First-principles data

Compound	Space group	System	Functional	Remark	VBM depth below vacuum [eV]
calcium tin oxide Ca₉Sn₃O₂	No. 164	(011̄2)-oriented surface, terminated by a half-occupied layer of Ca over Ca₃Sn₃O₂, from the bulk band edges	r2SCAN	-	2.1
Ag2InBSe4	I-4	(110) surface, ending in Se over AgIn, from the bulk band edges	r2SCAN	-	5.5
NaLiCO₃	No. 1	(011)-oriented surface, terminated by Li over Li₂O, from the bulk band edges	HSE06	-	6.8
ScIn(PO₄)₂	No. 119	(100)-oriented surface, terminated by 2 O over ScInP₂O₄, from the bulk band edges	HSE06	-	9.2
Y2ZnO4	C2/m	(100) surface, ending in O over O and Y, from the bulk band edges	r2SCAN	-	6.5
α-PrB₃O₆	-	(101̄)-oriented surface, terminated by 2 O over B, from the bulk band edges	r2SCAN	4f levels left out	7.0
Ag₂Ga₂TeSe₃	No. 5	(110)-oriented surface, terminated by Te over Ga, from the bulk band edges	HSE06	-	5.7
CrSiF₆	No. 2	(010)-oriented surface, terminated by F over 2 F, from the bulk band edges	r2SCAN+U	-	6.3